DFT results

Pb₃SnS₂Se₂ (space group No. 166) | r²SCAN | energy of formation: -0.61 eV per atom
LuYTa₂O₈ (space group No. 3) | GGA-PBEsol | energy of formation: -3.32 eV per atom